Ru3CoAgAl4 (space group Fmm2), +1.2% biaxial strain in the (001) plane by r²SCAN (remark: doubtful: the average over energy may be far from the value at the Fermi level itself, and can even change the other way) → density of states N(E) averaged over approximately EF ± 0.2 eV 0.355 states/eV per atom
CrFe5Pt (space group R3m), with the lattice vectors of CrFe5Ni by PBEsol → density of states N(E) averaged over approximately EF ± 0.2 eV 1.314 states/eV per atom, spin polarization near the Fermi level 8.44 %, maximum site-projected spin moment 1.035 μ_B
Au2CuIn4 (space group R-3m), with the lattice vectors of Au2CuSn4 by r²SCAN → density of states N(E) averaged over approximately EF ± 0.2 eV 0.380 states/eV per atom
Ir3Fe (space group P63/mmc) by PBEsol (remark: not the ground state) → density of states N(E) averaged over approximately EF ± 0.2 eV 1.230 states/eV per atom, spin polarization near the Fermi level 43.11 %, maximum site-projected spin moment 2.335 μ_B